Simulation summary

Task: estimate the PBEsol result for Si substituting for As (site 1 of 3) in La2RhCo3As4 (C222) (1 in 12).
Answer: mean density of states in a window of roughly ±0.4 eV centred on EF 0.628 states/eV per atom, spin polarisation near the Fermi level 5.22 %, total magnetization of the cell 2.29 μ_B and maximum site-projected spin moment 0.693 μ_B

Task: estimate the r2SCAN result for Se-site vanadium in MgSeO4 (No. 82) (1 out of 8).
Answer: substitution energy E_sub -3.94 eV

Q: What does v2-sregTM give for In-site Sn in Mg2Rh3In (No. 123) (1 out of 4)?
A: The mean density of states in a window of roughly ±0.4 eV centred on EF is 0.414 states/eV per atom.

Q: What does HSE06 give for a neutral missing Mn atom in TiV2Mn (No. 71) (supercell size: 36 atoms, reference: pure elements) (remark: doubtful: it includes the strain energy of another functional's geometry)?
A: The formation energy E_f is 1.14 eV.

Task: estimate the HSE06 result for a (001)-oriented surface of LaAu (No. 62) (film 5.9 angstroms in thickness).
Answer: mean density of states in a window of roughly ±0.2 eV centred on EF 1.093 states/eV per atom

Q: What does r²SCAN0 give for a neutral Cu interstitial in Y3RuO6 (R-3) (40-atom cell) (remark: doubtful)?
A: The calculated largest gap near EF is 2.224 eV and the calculated gap between the highest occupied and lowest unoccupied levels is 2.224 eV.

Task: estimate the SCAN result for Sb-site Bi in Ti6InSb2 (No. 189) (25% Bi doping).
Answer: mean density of states in a window of roughly ±0.4 eV centred on EF 0.752 states/eV per atom

Q: What does r²SCAN+SOC give for MgPdGa (No. 187) (remark: doubtful)?
A: The mean density of states in a window of roughly ±0.4 eV centred on EF is 0.307 states/eV per atom.

Task: estimate the MACE-MPA-0 (machine-learned potential) result for VCu4Ru4 (No. 139) (remark: doubtful: the cell and its end members may not have kept one structure).
Answer: enthalpy of mixing ΔH_mix from the I4/mmm end members VRu8 and VCu8 109.4 meV atom⁻¹

Q: What does HISS+SOC give for a (110)-oriented surface of MgHfZrZn (No. 99) (film 8.7 angstroms in thickness)?
A: The mean density of states in a window of roughly ±0.2 eV centred on EF is 0.611 states/eV per atom.

Task: estimate the PBEsol result for a neutral Li interstitial in SrBi2O6 (P63/mcm) (36-atom cell, from the pure elements).
Answer: formation energy E_f -2.63 eV

Task: estimate the r2SCAN result for a (001)-oriented surface of Si (No. 12) (12.5-Å-thick slab passivated with hydrogen).
Answer: EA 3.72 eV